Simulation summary

[RPBE//rev-vdW-DF2] the reaction Hf(MeCp)(NH2)* → Hf(MeCp)(NH)* + H* on Hf/N-terminated HfN(100) (remark: this method puts whole depositions too far uphill; the program warned about an electronic state): reaction energy with each species adsorbed separately = -0.27 eV
[r2SCAN+rVV10] hydroxylated α-cristobalite SiO₂(101) with 4.9 single silanols per nm², reaction O-WCl4* + AlMe3 → O-WMeCl3* + AlMe2Cl (ligand swap with a co-reactant; following O-H* + WCl5 → O-WCl4* + HCl; the grafted W is bonded to one O and one OH of the surface), 1.63 nm² simulation cell: Bader partial charge of the reacting tungsten atom at the transition state = 2.39 e, Bader partial charge of the reacting chlorine atom at the transition state = -0.74 e, Bader partial charge of the reacting aluminum atom at the transition state = 2.39 e, Bader partial charge of the reacting carbon atom at the transition state = -0.61 e